At the CHGNet 0.3.0 (machine-learned potential) level, LiNbO3-type LiTaO₃ (uniaxially strained by +0.5% along [112̄0]) shows a total energy per atom referenced to zero strain of 0.132 meV/atom and a uniaxial stress (+ tensile, − compressive) of 0.745 GPa. At the DFT-PBEsol level, orthorhombic MnFeCoNi (space group Pmm2, orthorhombic) (-0.8% (001) biaxial strain) (remark: doubtful) shows a total energy per atom referenced to zero strain of 2.346 meV/atom. According to DFT-PBE, InGaAl2O6 (space group R3) (+0.8% uniaxial strain along [0001]) has a total energy per atom referenced to zero strain of 0.493 meV/atom and a uniaxial stress (+ tensile, − compressive) of 2.197 GPa. According to DFT-PBE, monoclinic ScInN₂ (space group C2/m, monoclinic) (uniaxially strained by -1.2% along [001]) has a total energy per atom referenced to zero strain of 1.526 meV/atom and a uniaxial stress (+ tensile, − compressive) of -3.187 GPa. At the BLYP level, MgZnO2 (space group R-3m) (-4.5% biaxial strain in the (0001) plane, other dimensions held) shows a total energy per atom referenced to zero strain of 55.12 meV/atom and a direction-averaged in-plane stress σip (positive for tension) of -20.70 GPa. At the MACE-MPA-0 (machine-learned potential) level, orthorhombic TiWO₅ (space group Pmn2₁, orthorhombic) (under +2.25% shear between [010] and [001]) shows a total energy per atom referenced to zero strain of 1.192 meV/atom and a σ_shear of 1.236 GPa. According to DFT-PBEsol, tetragonal W₂TeO₉ (space group P4/mmm, tetragonal) (-2% (001) biaxial strain) has a total energy per atom referenced to zero strain of 23.87 meV/atom and a direction-averaged in-plane stress σip (positive for tension) of -14.40 GPa. According to CHGNet 0.3.0 (machine-learned potential), trigonal RhPt₂ (space group P3̄m1, trigonal) (+2.25% (0001) biaxial strain) has a total energy per atom referenced to zero strain of 10.17 meV/atom and a direction-averaged in-plane stress σip (positive for tension) of 4.426 GPa. According to PET-OMat-S (machine-learned potential), hexagonal Cu₃Ge (space group P6̄m2, hexagonal) (+1.5% (0001) biaxial strain) has a total energy per atom referenced to zero strain of 3.194 meV/atom and a direction-averaged in-plane stress σip (positive for tension) of 2.318 GPa. At the MACE-MPA-0 (machine-learned potential) level, tetragonal WMoO₆ (space group P4mm, tetragonal) (-2% (001) biaxial strain) shows a total energy per atom referenced to zero strain of 13.46 meV/atom and a direction-averaged in-plane stress σip (positive for tension) of -7.176 GPa. At the DFT-PBE level, tetragonal PbS₂ (space group I4/mcm, tetragonal) (under biaxial strain of +1% in the (100) plane, other dimensions fixed) shows a total energy per atom referenced to zero strain of 1.614 meV/atom and a direction-averaged in-plane stress σip (positive for tension) of 1.025 GPa. According to DFT-PBEsol, tetragonal RbH₈InN₄ (space group P4/n, tetragonal) (-1.5% (001) biaxial strain) has a total energy per atom referenced to zero strain of 0.504 meV/atom and a direction-averaged in-plane stress σip (positive for tension) of -0.325 GPa. At the revPBE+D3(BJ) level, rhombohedral Sb₈Te₉ (space group R3̄m, rhombohedral) (uniaxially strained by +1% along [112̄0]) shows a total energy per atom referenced to zero strain of 0.463 meV/atom and a uniaxial stress (+ tensile, − compressive) of 0.482 GPa. At the DFT-PBEsol level, Ga3AsSb2 (space group Imm2) (+3.6% shear strain between [010] and [001]) shows a total energy per atom referenced to zero strain of 4.556 meV/atom and a σ_shear of 1.524 GPa. At the PET-OMat-S (machine-learned potential) level, orthorhombic Mg₃Mn₄O₇ (space group Immm, orthorhombic) (-1.2% (100) biaxial strain) shows a total energy per atom referenced to zero strain of 2.822 meV/atom and a direction-averaged in-plane stress σip (positive for tension) of -3.506 GPa. At the MACE-MPA-0 (machine-learned potential) level, monoclinic Mg₆O₅S (space group P2/m, monoclinic) (-2.25% uniaxial deformation along [010], cell otherwise fixed) shows a total energy per atom referenced to zero strain of 4.383 meV/atom and a uniaxial stress (+ tensile, − compressive) of -5.898 GPa.